Computed values

formula  method  remark  shortest bond from adsorbate Nb to surface Si [Å]  shortest bond from adsorbate Nb to surface Nb [Å]  shortest bond from adsorbate I to surface Si [Å]  shortest bond from adsorbate I to surface Nb [Å]  longest Nb-I bond length within the adsorbate [Å]
NbI4 adsorbed on Si-terminated NbSi2(10-12)  rev-vdW-DF2  the surface itself rearranges  2.54  2.97  2.61  2.93  3.16